r²SCAN gives LiYTeSe [R3m] an ε(0) of 19.6.

GGA-PBEsol predicts that ordered YHf0.5Zr0.5NO2 [C2] has an ε(0) of 39.8.

r²SCAN predicts that 2H delafossite silver aluminium oxide has an ε(0) of 10.0.

r²SCAN gives InSbO3 [R3m] (at p = 4.5 GPa) an ε(0) of 9.4.

GGA-PBEsol gives Sr6ZrO8 [Fm-3m] (+4.5% [111] uniaxial strain, lateral dimensions fixed) an ε(0) of 18.3.

r²SCAN gives SnPbCl4 [P-1] an ε(0) of 24.8.

r²SCAN gives silicon(IV) sulfide [Fdd2] an ε(0) of 5.6.

GGA-PBEsol gives Cs3K2AgSb2 [R-3m] an ε(0) of 14.1.

r²SCAN gives BeMg3SeTeS2 [Cm] (-1.6% [010] uniaxial strain) an ε(0) of 7.2.

GGA-PBEsol gives magnesium metavanadate [C2/m] (-3.6% [100] uniaxial strain) (remark: doubtful: a label or description may not fit the structure that was computed) an ε(0) of 12.3.

GGA-PBEsol predicts that chalcopyrite magnesium silicon diphosphide ([100], [001] shear strain component = +2.25%) (remark: doubtful) has an ε(0) of 11.4.

GGA-PBEsol gives HfSiGe2O8 [Cmmm] an ε(0) of 28.0.

r²SCAN gives ordered CaSe0.8Te0.2 [I4/m] (-3% equibiaxial strain in (001)) an ε(0) of 11.3.

GGA-PBEsol gives Sr4Sb2O [I4mm] (+2% uniaxial strain along [001]) (remark: doubtful) an ε(0) of 20.6.

r²SCAN predicts that lutetium disilicate [C2/m] has an ε(0) of 8.5.

GGA-PBEsol predicts that K6OPo2 [P-3m1] (remark: doubtful) has an ε(0) of 9.8.